[anisotropic Eliashberg theory in PBEsol] CaLa5In2 (I4/mmm): superconducting temperature by anisotropic Eliashberg theory = 6.1 K
[anisotropic Eliashberg theory in PBEsol] BaCu (P63/mmc): superconducting temperature by anisotropic Eliashberg theory = 0.0 K
[anisotropic Eliashberg theory in PBEsol] Ac2BiPo (R-3m): superconducting temperature by anisotropic Eliashberg theory = 0.0 K
[anisotropic Eliashberg theory in PBEsol] BaPd2P4 (I4/mmm): superconducting temperature by anisotropic Eliashberg theory = 0.2 K
[anisotropic Eliashberg theory in PBEsol] KCu2S2 (I4/mmm): superconducting temperature by anisotropic Eliashberg theory = 0.0 K
[anisotropic Eliashberg theory in PBEsol] Zr6AuBi (Pm-3): superconducting temperature by anisotropic Eliashberg theory = 0.4 K
[anisotropic Eliashberg theory in PBEsol] Lu2RuTl (P4/mmm): superconducting temperature by anisotropic Eliashberg theory = 0.0 K
[anisotropic Eliashberg theory in PBEsol] CaLaSb (I4/mmm): superconducting temperature by anisotropic Eliashberg theory = 0.0 K